r2SCAN+rVV10 run on InGa2As3 (space group Cc, monoclinic) finished: volume = 24.2 Å³/atom
r²SCAN run on Ti4GaC2 (space group Cmcm, orthorhombic), (023) facet finished: surface energy = 2.23 J/m2
r2SCAN+rVV10 run on Pb2SeS (space group R-3m), (10-14) surface finished: ionization potential = 4.52 eV
Boltzmann equation in r2SCAN run on ordered Mg0.5Hg0.5Te (space group R3m, rhombohedral) finished: mean lattice thermal conductivity at 300 K by the Boltzmann equation in r2SCAN = 1.78 W/(m K), lattice thermal conductivity in its worst direction at 300 K by the Boltzmann equation in r2SCAN = 1.32 W/(m K), ratio of the best direction's lattice thermal conductivity to the worst's at 300 K by the Boltzmann equation in r2SCAN = 1.53, mean width of the phonons, as a share of their frequency, at 300 K by the Boltzmann equation in r2SCAN = 5.35 %, share of the lattice thermal conductivity that is tunnelling between modes at 300 K by the Boltzmann equation in r2SCAN = 3.98 %
HSE06 run on Ba2GeP2 (space group P21/c), temperature: 600 finished: lattice thermal conductivity in its best direction at 600 K by the Boltzmann equation in HSE06 = 1.02 W/(m K), mean lattice thermal conductivity with one isotope of each element at 600 K by the Boltzmann equation in HSE06 = 0.95 W/(m K), share of the heat-carrying phonons' scattering that is by four-phonon collisions at 600 K by the Boltzmann equation in HSE06 = 10.9 %, free path beyond which half of the heat is carried at 600 K by the Boltzmann equation in HSE06 = 16.2 nm, lattice thermal conductivity along a at 600 K by the Boltzmann equation in HSE06 = 0.89 W/(m K), lattice thermal conductivity along b at 600 K by the Boltzmann equation in HSE06 = 0.94 W/(m K)
r²SCAN run on Ti4Mn2Si5 (space group Ibam, orthorhombic) finished: density = 4.84 g/cm³, energy above competing phases = 14 meV/atom, cohesive energy = 5.08 eV/atom, states at Fermi level = 0.36 per eV per atom
HSE06 run on ordered Hf0.875Zr0.125O2 (space group P1, triclinic) finished: calculated band gap with spin-orbit coupling = 5.88 eV
r²SCAN run on Ti8ON3 (space group Cmmm, orthorhombic), (112) facet finished: surface energy = 2.59 J/m2
r2SCAN+rVV10 run on Ta4MoC4 (space group I4/m, tetragonal) finished: density = 13.53 g/cm³, energy above competing phases = -9 meV/atom, cohesive energy = 8.40 eV/atom, states at Fermi level = 0.23 per eV per atom
AMSET (on r2SCAN's bands) run on cesium strontium bromide (space group Pnma, orthorhombic) finished: mobility of electrons in the photodiode = 11.8 cm²/(V s), mobility of holes in the photodiode = 0.1 cm²/(V s)
isotropic Eliashberg theory in r2SCAN run on CaAg2Ge2 (space group I4/mmm, tetragonal) finished: superconducting temperature by isotropic Eliashberg theory in r2SCAN, with any correction for spin-orbit coupling = 0.0 K
isotropic Eliashberg theory in r2SCAN run on Nb4ZnSi (space group P4/mcc, tetragonal) finished: superconducting temperature by isotropic Eliashberg theory in r2SCAN, with any correction for spin-orbit coupling = 2.0 K
r²SCAN run on AgZn2InSe4 (space group I-42m) finished: magnetic moment = 0.00 μB/atom
r2SCAN+U run on Fe3P6O20 (space group C2221, orthorhombic) finished: free path beyond which half of the heat is carried at 300 K by the Boltzmann equation in r2SCAN+U = 4.0 nm, share of the heat-carrying phonons' scattering that is by four-phonon collisions at 300 K by the Boltzmann equation in r2SCAN+U = 31.0 %
r2SCAN+U run on CrSnAsO6 (space group P42nm, tetragonal) finished: calculated least direct gap = 2.45 eV
HSE06 run on Ba2PrSbO6 (space group R-3, rhombohedral) (remark: 4f levels left out) finished: calculated band gap = 5.71 eV